First-principles data

a mean-field microkinetic model on RPBE//rev-vdW-DF2 (worse than guessing on published processes) predicts that thermal ALD of PtSi on Si-terminated PtSi(011) (axes b < a < c) from Pt(CH3)2(cod), then Si3H8 (doses: 10 Pa for 2 s then 100 Pa for 10 s, with 5 s purges, cod: 1,5-cyclooctadiene) (remark: this model missed its lab check; growth from the precursor alone may be false; the model has no sink for the precursor's carbon, so any that stays limits growth; saturation is unsure, as dense layers rebuild the surface; no growth of PtSi, with solid C favoured; that may be false, as this functional puts deposition too far uphill) has a net areal density of Pt atoms added per cycle at 400 °C of 0.00 atoms/nm² and a net areal density of Si atoms added per cycle at 400 °C of 0.00 atoms/nm².